Simulation summary

HfMo3C2N2 (R-3m) by PET-OMat-S (machine-learned potential) → lowest zone-center optical phonon frequency (negative if imaginary) -89.90 cm-1
Al5RhPt2 (P3m1) by MACE-MPA-0 (machine-learned potential) → lowest zone-center optical phonon frequency (negative if imaginary) 26.52 cm-1
NaPRb2 (P6_3/mmc) by LDA → lowest zone-center optical phonon frequency (negative if imaginary) 53.45 cm-1
Sr2HfFeO6 (Fm-3m) by CHGNet 0.3.0 (machine-learned potential) → lowest zone-center optical phonon frequency (negative if imaginary) -130.3 cm-1
Fe4Ni2PdPt (Cmmm) by EAM (force field) → lowest zone-center optical phonon frequency (negative if imaginary) 103.3 cm-1
ordered Mg0.25Cd0.75Se0.75Te0.25 (Amm2) by PET-OMat-S (machine-learned potential) → lowest zone-center optical phonon frequency (negative if imaginary) 29.06 cm-1
As3In7NSb3 (R3m) by MACE-MPA-0 (machine-learned potential) → lowest zone-center optical phonon frequency (negative if imaginary) 17.93 cm-1
KO6PbZr2 (C2/c) by MACE-MPA-0 (machine-learned potential) → lowest zone-center optical phonon frequency (negative if imaginary) -152.3 cm-1
FeRh7 (I4/mmm) by PBEsol → lowest zone-center optical phonon frequency (negative if imaginary) 131.2 cm-1
Li2SiTe3 (Imm2) by vdW-DF-C09 → lowest zone-center optical phonon frequency (negative if imaginary) 35.76 cm-1
CoCrTa2 (P4/mmm) by HISS → lowest zone-center optical phonon frequency (negative if imaginary) 100.5 cm-1
CuS2Sr (P4/mmm) by SevenNet-0 (machine-learned potential) → lowest zone-center optical phonon frequency (negative if imaginary) 67.41 cm-1
CaCoPdGe2 (I-4m2) by HSE06 → lowest zone-center optical phonon frequency (negative if imaginary) 97.09 cm-1
NiSe4Y5 (I4/m) by MACE-MPA-0 (machine-learned potential) → lowest zone-center optical phonon frequency (negative if imaginary) 71.51 cm-1
FeTe5 (Cmmm) by SevenNet-0 (machine-learned potential) (remark: doubtful: it relaxed to a cell whose proportions differ from the given one's by over 8%) → lowest zone-center optical phonon frequency (negative if imaginary) -66.23 cm-1
BiCoS3 (C2/m) by LDA → lowest zone-center optical phonon frequency (negative if imaginary) 62.64 cm-1
C6H11F6N2P (P2_1/c), under 2 GPa by r²SCAN+D3(BJ) → lowest zone-center optical phonon frequency (negative if imaginary) 41.91 cm-1
Sr2ZrSnO6 (C2/m) by rigid-ion Morse (force field) → lowest zone-center optical phonon frequency (negative if imaginary) 45.95 cm-1
CrNb10 (C2/m) by PBEsol → lowest zone-center optical phonon frequency (negative if imaginary) 114.6 cm-1
B2Mn2Sn (Cmmm) by PET-OMat-S (machine-learned potential) → lowest zone-center optical phonon frequency (negative if imaginary) 48.55 cm-1
CaPdSn4 (Cmcm) by PET-OMat-S (machine-learned potential) → lowest zone-center optical phonon frequency (negative if imaginary) 26.81 cm-1
Ag3Cd (Pm-3m) by PET-OMAD-S (machine-learned potential) → lowest zone-center optical phonon frequency (negative if imaginary) 106.2 cm-1
ordered Sc2SnTe0.25Se0.75 (R-3m) by PET-OMat-S (machine-learned potential) → lowest zone-center optical phonon frequency (negative if imaginary) 46.16 cm-1
PdSb3Sr (I4mm) by PBEsol → lowest zone-center optical phonon frequency (negative if imaginary) 44.49 cm-1